Q: What does r2SCAN+rVV10 give for a surface Hf atom (bonded to 6 O, and to N of the adsorbate; 1.4 Å below the adsorbate-free surface's top heavy atom; one of 2 alike) beside reacted W(NtBu)2(NMe2)2 (turned into C12H31N4OW (with OH from the slab, on Hf and O)) on hydroxylated monoclinic HfO2(-111), with 2.3 terminal OH and 2.3 bridging OH per nm² (coverage 0.57 per nm²) (remark: other products may be lower)?
A: The shortest bond length Hf-O is 2.05 Å, the longest bond length Hf-O is 2.20 Å and the bond length Hf-N (to the adsorbate) is 2.38 Å.